DFT results

Calculations on Mo1 O6 Ta2 Ti1 (space group R3, #146) with vdW-DF2 (remark: doubtful: it includes the strain energy of another functional's geometry) yield a formation energy of -2.5 eV per atom.

With PBEsol, we obtain for Co3 Cu1 Ni4 (space group P2/m, #10) a formation energy of 0.0 eV per atom.